First-principles data

Q: What does DD-r2SCAN give for a complex of aluminum on the silicon site and magnesium on the silicon site in 4H-SiC in P6₃mc (most favourable atomic arrangement for each defect charge) (remark: the pair may not be bound; not checked against measurements)?
A: The lowest eigenvalue of the elastic dipole tensor in charge state -2, with the Fermi level at the VBM (positive for lattice expansion) is 12.6 eV, the middle eigenvalue of the elastic dipole tensor, charge state -2, E_F at the valence band maximum (positive for lattice expansion) is 17.2 eV and the maximum principal elastic dipole, charge -2, E_F − E_VBM = 0 (positive for expansion) is 21.3 eV.

Q: What does DFT-HSE06 give for a complex of fluorine on the oxygen site and gallium on the aluminum site in theta-Al₂O₃ (most favourable atomic arrangement for each defect charge) (remark: not checked against measurements)?
A: The lowest eigenvalue of the elastic dipole tensor in charge state -1, with the Fermi level at the VBM (positive for lattice expansion) is 6.5 eV, the middle eigenvalue of the elastic dipole tensor, charge state -1, E_F at the valence band maximum (positive for lattice expansion) is 9.2 eV and the maximum principal elastic dipole, charge -1, E_F − E_VBM = 0 (positive for expansion) is 12.5 eV.

Task: estimate the DFT-HSE06 result for Li on Ga's site next to P on N's site in wurtzite GaN in P63mc (in its lowest form at each charge) (remark: not checked against measurements).
Answer: lowest eigenvalue of the elastic dipole tensor in charge state -2, with the Fermi level at the VBM (positive for lattice expansion) 16.2 eV, middle eigenvalue of the elastic dipole tensor, charge state -2, E_F at the valence band maximum (positive for lattice expansion) 16.2 eV and maximum principal elastic dipole, charge -2, E_F − E_VBM = 0 (positive for expansion) 18.7 eV

Q: What does DD-r2SCAN give for a complex of fluorine on the oxygen site and yttrium on the hafnium site in m-HfO₂ (most favourable atomic arrangement for each defect charge) (remark: not checked against measurements)?
A: The P_min (q = 0), lowest principal value of the elastic dipole tensor P_ij (P > 0 for expansion) is 5.6 eV, the second-largest principal component of the elastic dipole tensor for charge state 0 (positive if the defect expands the lattice) is 8.9 eV and the elastic dipole tensor, max. principal value (q = 0, > 0 for expansion) is 12.8 eV.